r2SCAN ΔSCF on r2SCAN+rVV10 geometries run on clean monoclinic HfO2(-111) surface, surface Hf atom (bonded to 6 O, and to N of the adsorbate; 1.1 Å below the adsorbate-free surface's top heavy atom) beside intact adsorbed HNMe2, at a coverage of 0.76/nm² (remark: its lab check passed, but had no case like this; less sure for a transition metal in a compound) finished: Hf 4f7/2 CLS relative to the substrate component = 0.17 eV, initial-state term of ΔE_B(Hf 4f7/2) relative to the substrate line = 0.12 eV, screening component of the substrate-referenced hafnium 4f7/2 binding-energy shift = 0.05 eV